DFT results

At the DFT-LDA level, PdAu (R-3m) shows an average band velocity magnitude at EF of 5.137 10⁵ m/s.

According to DFT (PBE), InBiAsSb (R3m) (on the lattice of BiAlAsSb) (remark: doubtful) has an average band velocity magnitude at EF of 9.839 10⁵ m/s.

According to DFT (PBEsol), B2 CuPd (Pm-3m) has an average band velocity magnitude at EF of 3.686 10⁵ m/s, a G_VRH of 53.20 GPa, an aggregate Young's modulus Y (VRH) of 145.6 GPa, a single-crystal elastic constant C11 of 208.2 GPa, a single-crystal elastic constant C12 of 172.2 GPa and a single-crystal elastic constant C44 of 105.7 GPa.

According to DFT (PBE), AlRh (Pm-3m) (on the lattice of RhIn) (remark: doubtful) has an average band velocity magnitude at EF of 3.651 10⁵ m/s.

At the PW91 level, In3Lu (Pm-3m) (remark: doubtful) shows an average band velocity magnitude at EF of 7.673 10⁵ m/s.

At the r2SCAN meta-GGA level, NiCu (P-6m2) shows an average band velocity magnitude at EF of 3.805 10⁵ m/s.

According to DFT-LDA, BiI (Pm-3m) has an average band velocity magnitude at EF of 8.464 10⁵ m/s and an E − E(C2/m) of 443.4 meV atom⁻¹.

At the DFT (PBE) level, CaS3 (Pmm2) shows an average band velocity magnitude at EF of 13.47 10⁵ m/s.

According to rev-vdW-DF2, NiBNP (P-6m2) (remark: doubtful) has an average band velocity magnitude at EF of 2.846 10⁵ m/s.

At the DFT (PBE) level, δ′-NbN (remark: doubtful) shows an average band velocity magnitude at EF of 4.014 10⁵ m/s.

At the rVV10 level, SnCuO2 (P4mm) shows an average band velocity magnitude at EF of 3.729 10⁵ m/s.

At the r2SCAN+rVV10 level, MoTeSe (P3m1) shows an average band velocity magnitude at EF of 2.992 10⁵ m/s.

At the DFT (PBE) level, AlCo (R-3m) (+1% biaxial strain in the (0001) plane, other dimensions held) shows an average band velocity magnitude at EF of 2.625 10⁵ m/s, a spin polarization near the Fermi level of -44.50 %, a largest atomic spin magnetic moment of 1.438 Bohr magnetons, a total energy per atom referenced to zero strain of 2.259 meV atom⁻¹ and an average in-plane normal stress (+ tensile, − compressive) of 2.884 GPa.

According to DFT (PBEsol), AuPtTi2 (P4/mmm) (on the lattice of Ti2PtCu) (remark: doubtful) has an average band velocity magnitude at EF of 3.166 10⁵ m/s.

At the optB88-vdW level, CsCl-type AlIr shows an average band velocity magnitude at EF of 3.733 10⁵ m/s.

At the r2SCAN meta-GGA level, Pt2SbAs (P-6m2) (+1% biaxial strain in the (0001) plane) shows an average band velocity magnitude at EF of 7.401 10⁵ m/s.

According to DFT (PBEsol), CdIn2 (I4/mmm) (on the lattice of Hg2Cd) (remark: doubtful) has an average band velocity magnitude at EF of 12.76 10⁵ m/s.

According to DFT-LDA, L12 Ni3Ge (on the lattice of Ni3Mn) has an average band velocity magnitude at EF of 1.702 10⁵ m/s and a largest atomic spin magnetic moment of 0.000 Bohr magnetons.

At the DFT (PBEsol) level, SnIn2Li (Fm-3m) (remark: doubtful) shows an average band velocity magnitude at EF of 6.665 10⁵ m/s.

At the DFT (PBEsol) level, PdSe (P63/mmc) shows an average band velocity magnitude at EF of 4.685 10⁵ m/s.

According to RPBE, AlGaNAs (P3m1) (-2.4% biaxial strain in the (0001) plane) (remark: doubtful) has an average band velocity magnitude at EF of 4.524 10⁵ m/s.

At the AM05 level, Bi3Ge (Cm) (on the lattice of Bi3Sb) (remark: doubtful) shows an average band velocity magnitude at EF of 6.733 10⁵ m/s.

According to r2SCAN meta-GGA, Ga3Li (Pm-3m) (remark: doubtful) has an average band velocity magnitude at EF of 13.43 10⁵ m/s.

At the PBE+D2 level, Te (C2/m) (remark: doubtful) shows an average band velocity magnitude at EF of 8.135 10⁵ m/s.

At the r2SCAN meta-GGA level, AlInNSb (R3m) (+2% biaxial strain in the (0001) plane, other dimensions held) (remark: doubtful) shows an average band velocity magnitude at EF of 4.459 10⁵ m/s.

Measurements on Ag (Fm-3m) find a plasma energy of 9.1 eV (Drude, interband term separate). According to DFT (PBE), fcc Ag has an average band velocity magnitude at EF of 13.93 10⁵ m/s, a free-carrier plasma energy averaged over all directions of 8.995 eV and a (ρλ)_avg over directions of 8.665 10⁻¹⁶ Ω m².

According to revPBE, L12 Ni3Si has an average band velocity magnitude at EF of 1.658 10⁵ m/s.

At the DFT (PBEsol) level, Heusler InCo2Fe (-1.5% biaxial strain in the (001) plane) shows an average band velocity magnitude at EF of 5.496 10⁵ m/s, a largest atomic spin magnetic moment of 2.785 Bohr magnetons, a total energy per atom referenced to zero strain of 3.286 meV atom⁻¹ and an average in-plane normal stress (+ tensile, − compressive) of -2.515 GPa.

At the RPBE+D3 level, AuSbS2 (C2/m) (remark: doubtful) shows an average band velocity magnitude at EF of 7.899 10⁵ m/s.

Measurements on MnPd (CuAuI type, P4/mmm) find an ordered moment of 4.4 μB (for Mn, 298 K, neutron diffraction). At the DFT (PBE) level, L10 MnPd (P4/mmm) (remark: not the ground state) shows an average band velocity magnitude at EF of 5.892 10⁵ m/s, a spin polarization near the Fermi level of -37.97 % and a largest atomic spin magnetic moment of 3.950 Bohr magnetons.

At the DFT (PBE) level, SnCu (P4/mmm) (remark: doubtful) shows an average band velocity magnitude at EF of 11.71 10⁵ m/s.

According to DFT (PBEsol), TiV (Pmmn) (remark: doubtful) has an average band velocity magnitude at EF of 2.534 10⁵ m/s.